First-principles data

DFT-r2SCAN run on α-Si₃N₄, Ce_{Si}, on the 6c site with 4 N neighbours at a mean 1.74 Å (remark: this charge state isn't settled) finished: d_min(Ce–N), q = +2 = 2.04 angstrom, displacement of Ce from the lattice site in charge state +2 = 0.48 angstrom
harmonic transition-state theory on rev-vdW-DF2 run on *CF₃C(O)O → *CF₂C(O)O + *F over Rh(211) (remark: this method missed its lab check on barriers) finished: 200 °C forward rate constant, log10(k/s⁻¹) = -0.3, 300 °C forward rate constant, log10(k/s⁻¹) = 2.1, 400 °C forward rate constant, log10(k/s⁻¹) = 3.8, log10 of the reverse rate constant in s⁻¹ at 300 °C, per site at unit coverages = -0.3
r²SCAN+rVV10 run on unsupported 8-cation-layer HfO₂ (1̄01) slab cleaved from the monoclinic P21/c phase, with 5 H2O taken up on each face per 35 Å² cell (remark: not checked against measurements; some molecules are loosely bound and turn easily; sensitive to the arrangement of H) finished: average M–O_3c bond length at the lower-vacuum-level surface = 2.09 angstrom, Bader charge averaged over O sites bound to 3 cations on the face of lower vacuum level = -1.30 e, mean bond distance of OH attached to 1 cation on the side with the lower vacuum level = 2.21 angstrom, average OH Bader charge on the termination with the lower vacuum level (species bound to 1 cation) = -0.70 e, average bond length d of OH with 2 cation neighbors on the lower-vacuum-level side = 2.24 angstrom, atoms-in-molecules (AIM) charge averaged over OH species bonded to 2 cations on the face with the lower-lying vacuum level = -0.70 e
DD-PBE0 + transition-state theory with r²SCAN prefactors run on H interstitial in amorphous InGaZnO₄ (cooling rate 270 K/ps), 168-atom sample no. 7 (remark: a learned potential made the glass; the activation energy is too high, to judge by measurements) finished: activation energy of diffusion for the defect in the +1 charge state, 100–400 °C = 1.32 eV, log10 D_0 (cm²/s), q = +1, 100–400 °C = -0.6
DFT-HSE06 run on bixbyite In2O3 [Ia-3], N on O's site next to interstitial H, in its lowest form at each charge (remark: the pair may not be bound; the supercell may bias an open shell's anisotropy; not checked against measurements) finished: CTL (+3/0) referenced to the valence band edge, cell volume changed hydrostatically by -1.5% = 1.026 eV, CTL (+3/0) referenced to the valence band edge, cell volume changed hydrostatically by +1.5% = 1.136 eV, E_v-referenced +3/0 charge-state transition energy at -2% biaxial strain in the (001) plane, most favourable orientation = 1.018 eV, E_v-referenced +3/0 charge-state transition energy at +2% biaxial strain in the (001) plane, most favourable orientation = 1.167 eV, CTL (+3/0) from the valence band edge at -1% strain, [110] uniaxial loading, most favourable orientation = 1.074 eV, CTL (+3/0) from the valence band edge at +1% strain, [110] uniaxial loading, most favourable orientation = 1.101 eV
r²SCAN with HSE06 band edges + a polaron self-interaction correction run on B-Nb₂O₅, Naᵢ (remark: a lower state may be missing; the host's gap is unsure) finished: charge-state transition level (+1/0) referenced to the VBM = 3.85 eV, donor ionization energy (+1/0) = 0.21 eV
DFT-PBEsol run on single magnesium atom supported on bare α-Al₂O₃(0001), unreacted with the surface (remark: the same calculation in r2SCAN+rVV10 missed its lab check) finished: binding energy relative to the free atom (positive = bound) = 1.29 eV
rev-vdW-DF2 run on GeCl₄ on a (2×2)-O overlayer at hcp hollows on Ru(0001), θ_O = 1/4 ML, coverage 0.99 per nm², intact (remark: not checked against measurements; at best metastable, as a reacted form is lower in r2SCAN+rVV10) finished: ΔE_ads (negative means binding) = -0.78 eV
HSE06 (partly with r²SCAN force constants) + T-matrix and Boltzmann transport run on zinc-blende GeSi [F-43m], interstitial B, ordered model, charge +1, no free-carrier scattering (remark: the same calculation in r2SCAN missed its lab check on dopants that give free carriers; from a small supercell, whose images affect the defect strongly; the real, disordered material conducts heat much less well) finished: κ_lat(300 K) at a defect concentration of 1×10¹⁷ cm⁻³ = 133 W/mK, κ_ph (T = 300 K, n_def = 1 × 10¹⁸ cm⁻³) = 131 W/mK, 300 K lattice thermal conductivity at a defect density of 1E19 cm-3 = 120 W/mK, k_ph (300 K, defect conc. 1e20 cm⁻³) = 83.8 W/mK, phononic thermal conductivity at 300 K with 1 × 10²¹ defects per cubic centimetre = 42.6 W/mK
r²SCAN+rVV10 run on 0.25 ML O(fcc)/Ir(111)-(2×2), surface O atom (bonded to S of the adsorbate; 1.5 Å above the adsorbate-free surface's top heavy atom) beside reacted SF4 (split into F2OS (with O from the slab, on Ir) and 2 × F (on Ir)), coverage 0.98 per nm² (remark: other products may be lower) finished: O–S bond length to the adsorbate = 1.43 angstrom
ωB97M(2) with measured sublimation enthalpies and rev-vdW-DF2's formation energy of the solid run on reaction 1/2 [NiCl2]2(g) + 2 SiH2I2(g) → NiSi(s) + SiCl2(g) + 2 H2(g) + 2 I2(g) (remark: the same calculation in ωB97M-V missed its lab check) finished: change in enthalpy on reaction, ΔH, at 298 K = 1.39 eV
ωB97M-V//ωB97X-D3(BJ) run on InHF⁻ + F dissociation channel of electron attachment to an isolated InHF₂ molecule (remark: not checked against measurements) finished: E_th (thermochemical, 0 K) = 2.79 eV
PBE0-D3(BJ)//ωB97X-D3(BJ) run on gas-phase reaction HN(CH3)2 + Si(OH)(OSiH3)3 → H2O + Si(OSiH3)3(N(CH3)2), second reactant: a molecular model of a lone silanol; surface modeled: silica (remark: not checked against measurements) finished: ΔH of reaction at 298 K = 35.5 kJ/mol
ωB97M-V//ωB97X-D3(BJ) run on reactant complex of the gas-phase oxygen transfer Ni(CO)3 + N2O → NiO(CO)3 + N2, singlet (remark: not checked against measurements) finished: ΔH_298 with respect to the isolated reactants = -12.5 kJ/mol
optB88-vdW//rev-vdW-DF2 run on SiCl₂I₂ adsorption on Ru/Si-terminated CsCl-type RuSi(110) (remark: the same calculation in rev-vdW-DF2 missed its lab check on binding energies; some starts fell apart, so it may be short-lived) finished: ΔG_ads (harmonic approximation, 200 °C, 10 Pa) = 0.25 eV, ΔG_ads (harmonic approximation, 300 °C, 10 Pa) = 0.51 eV, ΔG_ads (harmonic approximation, 400 °C, 10 Pa) = 0.77 eV
DFT-PBEsol run on Si(001)-2×1 with all other surface sites capped by H, band of the rock of SiH3 bonded to Ge (2 modes per cell) at the reacting site after the step SiH3Cl(g) → SiH3* + Cl* (at the two atoms of one dimer (bare Ge and bare Ge)), 2.4 nm² cell (remark: the product may have lower forms) finished: harmonic vibrational frequency (intensity-weighted average) = 480 cm-1
r²SCAN+rVV10 run on wz-AlN:B,Gd with 12.5% B and 12.5% Gd as percentages of all cation sites, stress-free, one quasi-random Al36B6Gd6N48 cell finished: V/N_cation = 21.77 Å³, lattice parameter ratio c/a = 1.584, u_avg (wurtzite internal parameter) = 0.3804
r²SCAN+rVV10 run on organosilicate glass (SiCOH) with one methyl group to each Si (modelled as Si22C22O33H66), reaction Si-CH3 + NH3 → Si-NH2 + CH4 of one molecule with one Si-CH3 bond, at one 1.83 Å bond picked as typical, with the attacked Si bonded to 3 O and 1 C, and the leaving C to 3 H and 1 Si at angles of 110°, 111° and 111° to the bond (remark: this method missed its lab check on reaction energies; the glass is a bond-switching model; the molecule splits at another bond first) finished: ΔG_rxn (25 °C, gas-phase byproduct, each gas at 1 bar) = -0.69 eV, ΔG_rxn (400 °C, gas-phase byproduct, each gas at 1 bar) = -0.66 eV, ΔG_rxn (900 °C, gas-phase byproduct, each gas at 1 bar) = -0.62 eV
rev-vdW-DF2 run on cyclo[CH(Si)CHCHCHCH] adsorbed on Co/Si-terminated CoSi2(110) finished: net QTAIM charge on the adsorbate = 0.17 e, Δφ on adsorption at 1.21 nm² per adsorbate = -0.55 eV, top harmonic vibrational frequency of the adsorbed species = 3141 cm-1
LC-ωPBE-D3(BJ)/SMD//B3LYP-D4 run on H₃O⁺-assisted hydrolysis of Si(OSiH₃)(OH)₂–CH₃ (a cluster mimicking low-k organosilica) at the Si–C bond in water, 3 further explicit waters, etchant at 1 mol/L, an alternative to the lowest path found, direct path with no adduct (remark: this method missed its lab check; probably too high, as the hydronium must stay beside the bond) finished: Gibbs free energy barrier at 25 °C (largest rise from the reactants or any preceding minimum) = 188.6 kJ/mol
HSE06 on r²SCAN geometries run on amorphous Ga-Zn oxide (Ga:Zn = 1:5), H atom (neighbours Zn at 1.69 Å (which has 3 O), Zn at 1.70 Å (4 O); nearest O at 2.44 and 2.62 Å) at interstitial H (charge 0; as H on metal; nearest metals Zn at 1.7 Å, Zn at 1.7 Å, Ga at 2.9 Å, Zn at 3.0 Å and Zn at 3.1 Å) (remark: a learned potential made the glass; the structure isn't a minimum in HSE06; this form is never the stable one in HSE06) finished: spin-up minus spin-down s-electron count in the atomic PAW sphere = 0.135 electrons
harmonic transition-state theory on optB88-vdW//rev-vdW-DF2 run on surface step CCHCHCHCC* + O* → CCCHCHCC* + OH* on the (111) face of molybdenum (remark: the same calculation in rev-vdW-DF2 missed its lab check on barriers) finished: log10 k_fwd (s⁻¹ per site, unit coverages) at 200 °C = -1.3, log10 k_fwd (s⁻¹ per site, unit coverages) at 300 °C = 1.3, log10 k_fwd (s⁻¹ per site, unit coverages) at 400 °C = 3.1, log10 of the reverse rate constant in s⁻¹ at 300 °C, per site at unit coverages = 1.8
ωB97M-V/SMD//B3LYP-D4 run on Si-Si dimer bond cleavage by aqueous HF₂⁻ at SiH-Si in the H-terminated nine-atom Si(100) cage cluster model of silicon, 3 further explicit waters, etchant at 1 mol/L, associative path (remark: this method missed its lab check) finished: electronic energy of the reactant complex relative to the isolated reactants = -24.3 kJ/mol, E_el(TS1, Si-F formation) − E_el(separated reactants) = 12.8 kJ/mol, electronic energy of INT1 (adduct) relative to the isolated reactants = 5.1 kJ/mol, INT2 electronic energy relative to infinitely separated reactants (bond broken, new substituent on the central atom) = 13.4 kJ/mol, electronic energy of TS3 (H transfer) relative to the separated reactants = 33.6 kJ/mol, ΔE_elec of the product complex vs. separated reactants = -118.8 kJ/mol
HSE06 on r²SCAN geometries run on amorphous InGaO_x (In/Ga = 2/1), In atom (neighbours O at 2.02, 2.07, 2.09, 2.13 and 2.21 Å; nearest metal In at 3.08 Å; 5.3 Å from the defect) at an O vacancy (charge +1; the missing O was bonded to 2 In and 2 Ga; nearest metals Ga at 1.8 Å, Ga at 1.9 Å, In at 2.6 Å, In at 2.9 Å and Ga at 3.4 Å) (remark: not checked against measurements; a learned potential made the glass; this method's Ga and In couplings were 30 to 70% too small in two measured radicals; the isotropic part lacks core polarization; this form is never the stable one in HSE06) finished: ¹¹⁵In isotropic hyperfine coupling constant = 56.8 MHz, principal ¹¹⁵In hyperfine coupling constant of least magnitude = 53.3 MHz, second-strongest principal hyperfine coupling to the indium-115 nucleus = 53.6 MHz, ¹¹⁵In HFCC (largest-magnitude principal component) = 63.4 MHz